Simulation summary

| Formula | System | Method | Remark | Result |
|---|---|---|---|---|
| rutile stannic oxide | Ru incorporated on the Sn sublattice (RuSn), charge 0, spin 1, about D2h symmetry, nucleus: Ru with 6 O at 1.98 to 2.01 Å, part of the defect and with the most spin | DD-PBE0 on HSE06 geometries | not checked against measurements | quadrupole coupling eQVzz/h of ¹⁰¹Ru 199 MHz |
| monoclinic hafnia | Lu incorporated on the Hf sublattice neighboring Nb incorporated on the Hf sublattice (LuHf–NbHf), lowest formation energy configuration for each q | DFT-HSE06 | its two charges lie on unlike sites or axes; not checked against measurements | transition level above valence band (0/-1) 4.01 eV; pressure coefficient of the transition level's height above the valence band (0/-1) 14 meV/GPa; pressure coefficient of the transition level's depth below the conduction band (0/-1) -14 meV/GPa |
| bcc W Σ5 (210)[001] symmetrical tilt grain boundary with Mg impurity | lowest-energy site, one solute atom per 0.90 nm² | DFT-r2SCAN | - | shortest Mg-W distance from the solute 2.89 Å; Bader charge of the Mg solute 1.59 e; Voronoi volume of the Mg solute 19.6 Å³ |
| 4H-silicon carbide | Mg incorporated on the Si sublattice neighboring vanadium incorporated on the Si sublattice, 4H polytype, charge +1, spin 1, on the hexagonal site of Si and the quasi-cubic site of Si, about Cs symmetry, nucleus: Si with 4 C at 1.85 to 1.88 Å, 1.85 Å from the atom with the most spin, mean of 2 alike | PBEsol on HSE06 geometries | the isotropic part lacks core polarization | isotropic ²⁹Si hyperfine coupling a 7.70 MHz; axial ²⁹Si hyperfine coupling b (A∥ = a + 2b) -0.41 MHz |
| a-InGaZnO (In:Ga:Zn = 5:1:3) | Zn atom (bonded to 3 O; to 4 O without the defect; 1.90 Å from the defect) at an O vacancy with one H 3.8 Å away (charge -1; as H on metal; the missing O was bonded to 1 Ga and 2 Zn; the metals nearest to the vacant site are In at 1.6 Å, In at 1.8 Å, Zn at 1.9 Å, Zn at 3.5 Å and In at 3.6 Å) | HSE06 on r2SCAN geometries | such values missed their lab check; a learned potential made the glass; it may ionize in a larger cell; metals trap two of the electrons, and in HSE06 such forms are almost never as stable as charge +1 | quadrupole coupling C_Q of ⁶⁷Zn 43.0 MHz |
| elementary reaction cyclo[CH2CH2CH2CH2CH]_ads → cyclo[CH2CH2CH2CHCH]_ads + H_ads over Al/Cu-terminated eta2-CuAl(001) (axis setting b < c < a) | - | RPBE//rev-vdW-DF2 | not checked against measurements | reaction energy (each species adsorbed separately) 0.28 eV |
| single H substituting for one O in amorphous In–Mg oxide of composition In:Mg = 5:1 | Fermi level at the CB minimum, reservoirs ½O2 and ½H2 | DFT-r2SCAN | a learned potential made the glass; not checked against measurements; only 6 of 12 sites gave a value; some of its traps are shallow in r2SCAN, and may ionise in a larger cell | standard deviation over sites of the formation energy (charge -1) 0.80 eV |
| α-cristobalite SiO2(101) with 4.9 single silanols per nm² | reaction Y-O-H* + SiH3(NiPr2) → Y-O-SiH3* + HNiPr2 (next cycle's ligand exchange; following O-H* + YCp3 → O-Y(C5H5)2* + CpH and then O-Y(C5H5)2* + H2O → O-Y(C5H5)(OH)* + CpH and then O-Y(C5H5)(OH)* + H2O → O-Y(OH)2* + CpH; the grafted Y is bonded to three O and one OH of the surface), 1.63 nm² cell | RPBE//r2SCAN+rVV10 | not checked against measurements; a surface group had already gained or lost an atom, unlike in the equation; the reference surface relaxed to a lower form; the starting fragment isn't quite the equation's | adsorption energy before reaction (negative if bound) 0.81 eV; reaction energy (from the separated reactants to the separated products) -1.00 eV; reaction energy (from the separated reactants to the adsorbed products, before desorption) 0.00 eV; desorption energy of the gaseous product -1.00 eV |